Task: estimate the DFT-LDA result for monoclinic ordered PbSi₀.₅Ge₀.₅O₄ (Pm).
Answer: average electron effective mass 0.31 m₀

Task: estimate the GGA-PBEsol result for hexagonal Ba₂RbPCl₂ (P6̄m2).
Answer: average electron effective mass 0.35 m₀

Q: What does PBE+D3(BJ) give for a freestanding sheet of β-GaSe (3 layers)?
A: The average electron effective mass is 0.13 m₀.

Task: estimate the AM05 result for cubic ordered Sc₀.₁₂₅Ga₀.₁₂₅Al₀.₇₅N (F4̄3m).
Answer: average electron effective mass 0.51 m₀

Q: What does vdW-DF-cx give for monoclinic YCl₃ (C2/m) (remark: doubtful)?
A: The average electron effective mass is 1.29 m₀.

Q: What does GGA-PBE give for trigonal NaKTeO₃ (P3)?
A: The average electron effective mass is 1.36 m₀.

Q: What does GGA-PBE give for triclinic GaAlIn₄P₂As₄ (P1)?
A: The average electron effective mass is 0.04 m₀.

Task: estimate the r2SCAN meta-GGA result for orthorhombic CuAuNa₆O₄ (Cmmm).
Answer: average electron effective mass 1.38 m₀

Q: What does GGA-PBEsol give for cubic ScKRb₂H₆ (Fm3̄m)?
A: The average electron effective mass is 0.77 m₀.

Q: What does rev-vdW-DF2 give for a freestanding sheet of monoclinic BiSn₂Sb₃Te₈ (Cm) (1 layer)?
A: The average electron effective mass is 0.10 m₀.

Q: What does DFT-LDA give for monoclinic ordered Sb₂Se₀.₅S₁.₅Te (Pm) (remark: doubtful: the gap is so narrow that the bands may be inverted)?
A: The average electron effective mass is 0.14 m₀.

Task: estimate the r2SCAN meta-GGA result for monoclinic ordered Sn₀.₅GeSi₁.₅N₄ (Pm).
Answer: average electron effective mass 0.36 m₀

Task: estimate the vdW-DF-cx result for orthorhombic ordered Mg₀.₂₅Cd₀.₂₅Zn₀.₅O (Amm2).
Answer: average electron effective mass 0.19 m₀

Task: estimate the rev-vdW-DF2 result for orthorhombic ordered SnS₀.₅Se₀.₅ (Amm2).
Answer: average electron effective mass 0.19 m₀

Task: estimate the DFT-LDA result for monoclinic ordered In₀.₂Ga₀.₄Al₀.₄Sb₀.₈As₀.₂ (Cm) (remark: doubtful).
Answer: average electron effective mass 0.03 m₀

Task: estimate the mBJ result for CsKMg2F6 (Fm-3m).
Answer: average electron effective mass 0.55 m₀

Q: What does GGA-PBEsol give for Al2Ga2MgZnO8 (Imm2)?
A: The average electron effective mass is 0.30 m₀.

Q: What does GGA-PBEsol give for In3Ga3Al4Sb10 (Pm) (remark: doubtful: the gap is so narrow that the bands may be inverted)?
A: The average electron effective mass is 0.02 m₀.

Q: What does PBE+D3(BJ) give for InAlTe2 (P-6m2)?
A: The average electron effective mass is 0.47 m₀.

Task: estimate the r2SCAN+D3(BJ) result for trigonal Hf₃Se₅S (P31m).
Answer: average electron effective mass 0.51 m₀

Q: What does rev-vdW-DF2 give for a freestanding sheet of monoclinic ordered GaTe₀.₂₅Se₀.₂₅S₀.₅ (Cm) (1 layer)?
A: The average electron effective mass is 0.19 m₀.

Q: What does WC give for trigonal CuLiClBr (P3m1)?
A: The average electron effective mass is 0.29 m₀.

Q: What does PBEsol+D3(BJ) give for trigonal ordered In₀.₅Ga₀.₅Se (P3̄m1)?
A: The average electron effective mass is 0.07 m₀.

Q: What does GGA-PBEsol give for LiCaH3 (Pm-3m)?
A: The average electron effective mass is 0.46 m₀.